First-principles data

According to AM05+SOC, 2H-vanadium ditelluride has a net spin moment of 0.29 Bohr magnetons per atom.